Within HSE06, a Si dangling bond (backed by three O) near the interface of SiO2 on Si(001) under 1.5% biaxial tension (3.6 Å from interface 2 on the amorphous SiO2 side) (remark: one site in one model; one charge is only metastable; this method missed its lab check) is found to have a transition level above valence band of Si (+1/0) of -0.01 eV, a transition level below conduction band of Si (+1/0) of 0.89 eV, a transition level above valence band of amorphous SiO2 (+1/0) of 4.03 eV, a transition level below conduction band of amorphous SiO2 (+1/0) of 3.44 eV, a transition level above valence band of Si (0/-1) of 1.74 eV and a transition level below conduction band of Si (0/-1) of -0.87 eV.